Calculated properties

Compound & Symmetry & Case & Theory & Result \\
\hline
rhombohedral Pb$_5$Mg$_2$Se$_2$Te$_5$ & R3m, no. 160 & - & MACE-MPA-0 (machine-learned potential) & isotropic shear modulus μ (Hill approximation) 20.77 GPa; polycrystalline Young's modulus (Hill) 53.48 GPa; elastic constant C$_{11}$ 64.38 GPa; elastic constant C$_{12}$ 27.72 GPa; elastic constant C$_{13}$ 31.82 GPa; elastic constant C$_{33}$ 66.81 GPa \\
Au2InBi3 & P4/mmm & - & PET-OMAD-S (machine-learned potential) & isotropic shear modulus μ (Hill approximation) 8.22 GPa; polycrystalline Young's modulus (Hill) 23.67 GPa; elastic constant C$_{11}$ 74.66 GPa; elastic constant C$_{12}$ 60.16 GPa; elastic constant C$_{13}$ 62.92 GPa; elastic constant C$_{33}$ 74.08 GPa \\
tetragonal Cs$_2$NiF$_4$ & I4/mmm, no. 139 & - & HSE & isotropic shear modulus μ (Hill approximation) 15.40 GPa; polycrystalline Young's modulus (Hill) 39.38 GPa; maximum site-projected spin moment 1.788 Bohr magnetons; ν$_H$ 0.279; longitudinal sound velocity v$_l$ (polycrystalline) 3.166 km/s; transverse elastic wave velocity in the polycrystal 1.754 km/s \\
tetragonal CsRbH$_2$Cl$_4$ & I422, no. 97 & - & MACE-MPA-0 (machine-learned potential) & isotropic shear modulus μ (Hill approximation) 3.34 GPa; polycrystalline Young's modulus (Hill) 9.27 GPa; elastic constant C$_{11}$ 17.44 GPa; elastic constant C$_{12}$ 15.52 GPa; elastic constant C$_{13}$ 10.01 GPa; elastic constant C$_{33}$ 20.33 GPa \\
ZnCuSn2O6 & R3 & - & MACE-MPA-0 (machine-learned potential) & isotropic shear modulus μ (Hill approximation) 48.15 GPa; polycrystalline Young's modulus (Hill) 132.0 GPa; elastic constant C$_{11}$ 259.3 GPa; elastic constant C$_{12}$ 153.3 GPa; elastic constant C$_{13}$ 120.5 GPa; elastic constant C$_{33}$ 232.7 GPa \\
monoclinic Cs$_2$PtIClBr$_2$ & Pm, no. 6 & - & r²SCAN & isotropic shear modulus μ (Hill approximation) 5.71 GPa; polycrystalline Young's modulus (Hill) 14.26 GPa; ν$_H$ 0.249; longitudinal sound velocity v$_l$ (polycrystalline) 1.981 km/s; transverse elastic wave velocity in the polycrystal 1.145 km/s \\
Na2NiPbO4 & P2/m & - & CHGNet 0.3.0 (machine-learned potential) & isotropic shear modulus μ (Hill approximation) 34.54 GPa; polycrystalline Young's modulus (Hill) 90.40 GPa; ν$_H$ 0.308; longitudinal sound velocity v$_l$ (polycrystalline) 4.461 km/s; transverse elastic wave velocity in the polycrystal 2.348 km/s; elastic Debye temperature θ$_D$ 337.2 K \\
rhombohedral MnPdS$_2$ & R$\bar{3}$m, no. 166 & - & PET-OMat-S (machine-learned potential) & isotropic shear modulus μ (Hill approximation) 39.46 GPa; polycrystalline Young's modulus (Hill) 103.7 GPa; elastic constant C$_{11}$ 119.7 GPa; elastic constant C$_{12}$ 34.97 GPa; elastic constant C$_{13}$ 78.06 GPa; elastic constant C$_{33}$ 351.1 GPa \\
HfZr5O6 & P-62m & - & GGA-PBEsol & isotropic shear modulus μ (Hill approximation) 127.1 GPa; polycrystalline Young's modulus (Hill) 318.6 GPa; elastic constant C$_{11}$ 364.3 GPa; elastic constant C$_{12}$ 110.9 GPa; elastic constant C$_{13}$ 153.9 GPa; elastic constant C$_{33}$ 380.9 GPa \\
orthorhombic Mg$_2$NiO$_3$ & Immm, no. 71 & - & SevenNet-0 (machine-learned potential) & isotropic shear modulus μ (Hill approximation) 75.44 GPa; polycrystalline Young's modulus (Hill) 194.9 GPa; ν$_H$ 0.291; longitudinal sound velocity v$_l$ (polycrystalline) 7.537 km/s; transverse elastic wave velocity in the polycrystal 4.088 km/s; elastic Debye temperature θ$_D$ 640.8 K \\
NaO2Br & C2/c & on the lattice of NaO2Cl & MACE-MPA-0 (machine-learned potential) & isotropic shear modulus μ (Hill approximation) 16.12 GPa; polycrystalline Young's modulus (Hill) 41.29 GPa; ν$_H$ 0.280; longitudinal sound velocity v$_l$ (polycrystalline) 3.876 km/s; transverse elastic wave velocity in the polycrystal 2.141 km/s; elastic Debye temperature θ$_D$ 282.3 K \\
Ga3Al4P6As & R3m & - & MACE-MPA-0 (machine-learned potential) & isotropic shear modulus μ (Hill approximation) 42.64 GPa; polycrystalline Young's modulus (Hill) 110.0 GPa; elastic constant C$_{11}$ 154.7 GPa; elastic constant C$_{12}$ 60.18 GPa; elastic constant C$_{13}$ 48.87 GPa; elastic constant C$_{33}$ 161.5 GPa \\
monoclinic RbLiTeBr$_4$Cl$_2$ & C2, no. 5 & - & MACE-MPA-0+D3(BJ) (machine-learned potential) & isotropic shear modulus μ (Hill approximation) 4.49 GPa; polycrystalline Young's modulus (Hill) 12.10 GPa; ν$_H$ 0.348; longitudinal sound velocity v$_l$ (polycrystalline) 2.393 km/s; transverse elastic wave velocity in the polycrystal 1.157 km/s; elastic Debye temperature θ$_D$ 120.0 K \\
ScHfSb & P4/nmm & - & PET-OMAD-S (machine-learned potential) & isotropic shear modulus μ (Hill approximation) 29.22 GPa; polycrystalline Young's modulus (Hill) 78.99 GPa; elastic constant C$_{11}$ 103.9 GPa; elastic constant C$_{12}$ 89.72 GPa; elastic constant C$_{13}$ 62.35 GPa; elastic constant C$_{33}$ 165.6 GPa \\
LiZrNiIn & P-43m & - & MACE-MPA-0 (machine-learned potential) & isotropic shear modulus μ (Hill approximation) 45.60 GPa; polycrystalline Young's modulus (Hill) 115.3 GPa; largest normal-mode wavenumber at the simulation cell's Brillouin-zone center 380.2 cm⁻¹; E − E(F$\bar{4}$3m ordering) 132.7 meV/atom; ν$_H$ 0.264; longitudinal sound velocity v$_l$ (polycrystalline) 4.596 km/s \\
CuHgScTe3 & Cm & - & GGA-PBEsol & isotropic shear modulus μ (Hill approximation) 7.66 GPa; polycrystalline Young's modulus (Hill) 21.81 GPa; ν$_H$ 0.424; longitudinal sound velocity v$_l$ (polycrystalline) 3.063 km/s; transverse elastic wave velocity in the polycrystal 1.112 km/s \\
tetragonal Sc$_4$MoIr$_3$ & I4/mmm, no. 139 & - & PET-OMat-S (machine-learned potential) & isotropic shear modulus μ (Hill approximation) 54.09 GPa; polycrystalline Young's modulus (Hill) 144.2 GPa; elastic constant C$_{11}$ 224.8 GPa; elastic constant C$_{12}$ 104.9 GPa; elastic constant C$_{13}$ 103.8 GPa; elastic constant C$_{33}$ 223.9 GPa \\
La2Cu2AlInGa4 & Pmm2 & on the lattice of La2Au2AlInGa4 & MACE-MPA-0 (machine-learned potential) & isotropic shear modulus μ (Hill approximation) 34.35 GPa; polycrystalline Young's modulus (Hill) 84.08 GPa; ν$_H$ 0.224; longitudinal sound velocity v$_l$ (polycrystalline) 3.924 km/s; transverse elastic wave velocity in the polycrystal 2.341 km/s; elastic Debye temperature θ$_D$ 275.8 K \\
tetragonal Tl$_2$MnGeTe$_4$ & I$\bar{4}$2m, no. 121 & - & HSE & isotropic shear modulus μ (Hill approximation) 10.92 GPa; polycrystalline Young's modulus (Hill) 27.98 GPa; maximum site-projected spin moment 4.628 Bohr magnetons; ν$_H$ 0.281; longitudinal sound velocity v$_l$ (polycrystalline) 2.308 km/s; transverse elastic wave velocity in the polycrystal 1.275 km/s \\
orthorhombic Ti$_6$Co$_5$Fe & Immm, no. 71 & - & MACE-MPA-0 (machine-learned potential) & isotropic shear modulus μ (Hill approximation) 48.78 GPa; polycrystalline Young's modulus (Hill) 132.9 GPa; ν$_H$ 0.363; longitudinal sound velocity v$_l$ (polycrystalline) 5.825 km/s; transverse elastic wave velocity in the polycrystal 2.704 km/s; elastic Debye temperature θ$_D$ 383.4 K \\
tetragonal Zr$_4$RuAu & P4/mmm, no. 123 & - & PET-OMat-S (machine-learned potential) & isotropic shear modulus μ (Hill approximation) 49.04 GPa; polycrystalline Young's modulus (Hill) 129.8 GPa; elastic constant C$_{11}$ 209.5 GPa; elastic constant C$_{12}$ 74.42 GPa; elastic constant C$_{13}$ 96.54 GPa; elastic constant C$_{33}$ 152.3 GPa \\
cubic TaMnCoAl & F$\bar{4}$3m, no. 216 & - & GAM & isotropic shear modulus μ (Hill approximation) 136.4 GPa; polycrystalline Young's modulus (Hill) 335.4 GPa; elastic constant C$_{11}$ 369.5 GPa; elastic constant C$_{12}$ 125.0 GPa; elastic constant C$_{44}$ 146.8 GPa; ν$_H$ 0.229 \\
rhombohedral Ti$_3$V$_3$MoCo & R$\bar{3}$, no. 148 & - & MACE-MPA-0 (machine-learned potential) & isotropic shear modulus μ (Hill approximation) 28.37 GPa; polycrystalline Young's modulus (Hill) 79.13 GPa; elastic constant C$_{11}$ 166.6 GPa; elastic constant C$_{12}$ 110.4 GPa; elastic constant C$_{13}$ 105.4 GPa; elastic constant C$_{33}$ 151.6 GPa \\
Ca3CuN2O & P4/mmm & - & SevenNet-l3i5 (machine-learned potential) & isotropic shear modulus μ (Hill approximation) 40.13 GPa; polycrystalline Young's modulus (Hill) 102.6 GPa; elastic constant C$_{11}$ 131.4 GPa; elastic constant C$_{12}$ 41.47 GPa; elastic constant C$_{13}$ 45.91 GPa; elastic constant C$_{33}$ 168.0 GPa \\
Ti5V2 & R-3m & - & PET-OMat-S (machine-learned potential) & isotropic shear modulus μ (Hill approximation) 24.87 GPa; polycrystalline Young's modulus (Hill) 69.38 GPa; elastic constant C$_{11}$ 144.6 GPa; elastic constant C$_{12}$ 108.9 GPa; elastic constant C$_{13}$ 79.10 GPa; elastic constant C$_{33}$ 167.7 GPa \\
hexagonal NaCuSe & P6$_3$/mmc, no. 194 & - & SevenNet-l3i5 (machine-learned potential) & isotropic shear modulus μ (Hill approximation) 18.27 GPa; polycrystalline Young's modulus (Hill) 47.79 GPa; elastic constant C$_{11}$ 122.9 GPa; elastic constant C$_{12}$ 66.82 GPa; elastic constant C$_{13}$ 14.58 GPa; elastic constant C$_{33}$ 34.28 GPa \\
monoclinic CoPdNi$_4$ & C2/m, no. 12 & - & EAM (force field) & isotropic shear modulus μ (Hill approximation) 65.34 GPa; polycrystalline Young's modulus (Hill) 173.4 GPa; ν$_H$ 0.327; longitudinal sound velocity v$_l$ (polycrystalline) 5.178 km/s; transverse elastic wave velocity in the polycrystal 2.626 km/s; elastic Debye temperature θ$_D$ 386.1 K \\
rhombohedral HfS$_2$ & R$\bar{3}$m, no. 166 & - & LDA & isotropic shear modulus μ (Hill approximation) 23.42 GPa; polycrystalline Young's modulus (Hill) 59.11 GPa; elastic constant C$_{11}$ 152.8 GPa; elastic constant C$_{12}$ 29.07 GPa; elastic constant C$_{13}$ 9.88 GPa \\
LiVPtCd & F-43m & - & PET-OMat-S+D3(BJ) (machine-learned potential) & isotropic shear modulus μ (Hill approximation) 40.05 GPa; polycrystalline Young's modulus (Hill) 110.8 GPa; elastic constant C$_{11}$ 188.9 GPa; elastic constant C$_{12}$ 143.4 GPa; elastic constant C$_{44}$ 58.52 GPa; ν$_H$ 0.384 \\
cubic TiPdPb & F$\bar{4}$3m, no. 216 & - & EAM (force field) & isotropic shear modulus μ (Hill approximation) 9.62 GPa; polycrystalline Young's modulus (Hill) 27.90 GPa; elastic constant C$_{11}$ 114.2 GPa; elastic constant C$_{12}$ 80.61 GPa; elastic constant C$_{44}$ 6.51 GPa; ν$_H$ 0.449 \\
orthorhombic NbSe & Cmcm, no. 63 & - & MACE-MPA-0 (machine-learned potential) & isotropic shear modulus μ (Hill approximation) 84.96 GPa; polycrystalline Young's modulus (Hill) 217.5 GPa; elastic constant C$_{11}$ 240.2 GPa; elastic constant C$_{12}$ 103.4 GPa; elastic constant C$_{13}$ 134.7 GPa; elastic constant C$_{33}$ 271.6 GPa \\
orthorhombic Hf$_2$Nb$_3$WN$_6$ & Amm2, no. 38 & - & SevenNet-0 (machine-learned potential) & isotropic shear modulus μ (Hill approximation) 85.04 GPa; polycrystalline Young's modulus (Hill) 232.8 GPa; ν$_H$ 0.369; longitudinal sound velocity v$_l$ (polycrystalline) 6.021 km/s; transverse elastic wave velocity in the polycrystal 2.743 km/s; elastic Debye temperature θ$_D$ 413.1 K \\